Computed values

- the reaction Ru(dmbd)(CO)* → Ru(dmbd)* + CO* on Ru(10-11), dmbd: 2,3-dimethylbutadiene: rev-vdW-DF2 TS Ru···C distance (bond cleavage) 2.39 angstrom, modulus of the imaginary harmonic frequency of the transition structure on a rigid slab 89 1/cm, net atomic Bader charges summed over the adsorbate in the transition state -0.46 e, ZPE(TS) − ZPE(reactant state) 0.02 eV